DFT results

crystal  system  method  result
gaseous TaCl4⁺  singlet, cation of: tantalum tetrachloride  ωB97X-D3(BJ)  Ta Hirshfeld charge 0.76 e; Hirshfeld charge on each Cl atom 0.06 e
gaseous Ta(SiH3)F4⁻  doublet, anion of: tetrafluoro(silyl)tantalum  ωB97X-D3(BJ)  Ta Hirshfeld charge 0.52 e; summed Hirshfeld charge of the atoms in the silyl ligand -0.27 e; minimum Hirshfeld charge on a single F atom -0.35 e; most positive F net atomic charge by Hirshfeld partitioning -0.27 e; Hirshfeld spin population ρ_spin(Ta) 0.76; integrated Hirshfeld spin density on the silyl group 0.10
gaseous Ta(O)Me3⁻  doublet, anion of: trimethyloxotantalum  ωB97X-D3(BJ)  Ta Hirshfeld charge 0.48 e; O Hirshfeld charge -0.52 e; least positive methyl ligand charge (Hirshfeld) -0.33 e; Hirshfeld charge per methyl ligand (most positive value) -0.31 e; Hirshfeld spin population ρ_spin(Ta) 0.81; Hirshfeld spin population ρ_spin(O) 0.00
gaseous Ta(OMe)4⁻  singlet, anion of: tetramethoxotantalum  ωB97X-D3(BJ)  Ta Hirshfeld charge 0.28 e; partial charge on each coordinated methoxy group in the Hirshfeld scheme -0.32 e
gaseous TaCl2Br3⁻  doublet, anion of: tribromodichlorotantalum  ωB97X-D3(BJ)  Ta Hirshfeld charge 0.36 e; minimum Hirshfeld charge on a single Cl atom -0.33 e; most positive Cl net atomic charge by Hirshfeld partitioning -0.20 e; minimum Hirshfeld charge on a single Br atom -0.34 e; most positive Br net atomic charge by Hirshfeld partitioning -0.24 e; Hirshfeld spin population ρ_spin(Ta) 0.78
gaseous TaF4(OtBu)⁻  doublet, anion of: (tert-butoxo)tetrafluorotantalum  ωB97X-D3(BJ)  Ta Hirshfeld charge 0.62 e; minimum Hirshfeld charge on a single F atom -0.32 e; most positive F net atomic charge by Hirshfeld partitioning -0.31 e; Hirshfeld charge q(OtBu) -0.36 e; Hirshfeld spin population ρ_spin(Ta) 0.82; minimum stockholder (Hirshfeld) spin population at an individual F atom 0.01
gaseous TaF5(C2H4)⁻  doublet, anion of: (ethylene)pentafluorotantalum  ωB97X-D3(BJ)  Ta Hirshfeld charge 0.66 e; minimum Hirshfeld charge on a single F atom -0.32 e; most positive F net atomic charge by Hirshfeld partitioning -0.27 e; Hirshfeld charge on the C2H4 ligand -0.18 e; Hirshfeld spin population ρ_spin(Ta) 0.38; minimum stockholder (Hirshfeld) spin population at an individual F atom 0.00
gaseous Ta(NH2)⁻  quartet, anion of: amidotantalum  ωB97X-D3(BJ)  Ta Hirshfeld charge -0.70 e; Hirshfeld charge of the amido ligand -0.30 e; Hirshfeld spin population ρ_spin(Ta) 2.94; amido ligand spin population (Hirshfeld) 0.06
gaseous TaH2Cl3  name: trichlorodihydridotantalum  ωB97X-D3(BJ)  Ta Hirshfeld charge 0.56 e; Hirshfeld charge on each H atom -0.10 e; minimum Hirshfeld charge on a single Cl atom -0.13 e; most positive Cl net atomic charge by Hirshfeld partitioning -0.11 e
gaseous TaH2Cl  name: chlorodihydridotantalum  ωB97X-D3(BJ)  Ta Hirshfeld charge 0.47 e; Hirshfeld charge on each H atom -0.16 e; Cl Hirshfeld charge -0.15 e; Hirshfeld spin population ρ_spin(Ta) 1.93; Hirshfeld Nα − Nβ for each H atom 0.02; Hirshfeld spin population ρ_spin(Cl) 0.02
gaseous TaF5(OH2)⁻  doublet, anion of: aquapentafluorotantalum  ωB97X-D3(BJ)  Ta Hirshfeld charge 0.55 e; minimum Hirshfeld charge on a single F atom -0.36 e; most positive F net atomic charge by Hirshfeld partitioning -0.30 e; Hirshfeld charge on the aqua ligand 0.10 e; Hirshfeld spin population ρ_spin(Ta) 0.81; minimum stockholder (Hirshfeld) spin population at an individual F atom 0.01
gaseous Ta(SiMe3)Cl4  name: tetrachloro(trimethylsilyl)tantalum  ωB97X-D3(BJ)  Ta Hirshfeld charge 0.50 e; Hirshfeld charge on the trimethylsilyl ligand 0.01 e; minimum Hirshfeld charge on a single Cl atom -0.13 e; most positive Cl net atomic charge by Hirshfeld partitioning -0.12 e